beta-silicon nitride, palladium substitutional on silicon by r²SCAN (remark: the spin is unsure) => unpaired-electron count n_unp at a net charge of +2 0.0, unpaired-electron count n_unp at a net charge of +1 1, unpaired-electron count n_unp at a net charge of -3 1, unpaired-electron count n_unp at a net charge of -4 0.0, on-site magnetic moment of Pd in the +1 charge state, integrated over the PAW sphere 0.35 Bohr magnetons, on-site magnetic moment of Pd in the -3 charge state, integrated over the PAW sphere 0.55 Bohr magnetons
threefold-coordinated Si atom with one dangling bond and three Si neighbours, near the interface between HfO2 and Si(001), 0.7 Å into the Si from interface 2, the lower (001) face of Si against HfO2, total charge 0, reaction: Si• + H2 → Si-H + H by RPBE + transition-state theory with a kT/h prefactor (remark: one path at one site in one model; the released atom ends up bonded, not free; the same calculation in HSE06 missed its lab check) => log10 of the ZPE-corrected forward rate constant in s⁻¹ at 125 °C 2.0, log10 of the ZPE-corrected forward rate constant in s⁻¹ at 400 °C 6.7, log10 of the backward rate constant in s⁻¹, including ZPE correction, at 125 °C 2.1, log10 of the backward rate constant in s⁻¹, including ZPE correction, at 400 °C 6.7